ordered AuSeBr0.75Cl0.25 in P1, No. 1; HSE06+D3(BJ) (remark: doubtful); harmonic average of the effective mass of holes over crystal directions 1.210 m0
AsAuBa2 in R-3m, No. 166; AM05; calculated band gap 0.76 eV
GaIn3NSb3 in R3m, No. 160; PET-MAD-S 1.6 (machine-learned potential); formation energy 0.05 eV/atom
BiS4Tl3 in I4/mmm, No. 139; DFT-LDA; average volume per atom 24.0 Å³/atom
Pd3Nb2O8 in P-1; hybrid DFT (HSE06); formation energy -1.62 eV/atom
ordered NbS1.25Se0.75 in P3m1, No. 156; HSE06+D3(BJ); lowest ω_opt(Γ) (< 0 if imaginary) 13.56 1/cm
AsLaZn in P3m1, No. 156; DFT-LDA; formation energy -0.88 eV/atom
PbSSe3Zn3 in Pmm2, No. 25; SCAN0; calculated band gap 2.20 eV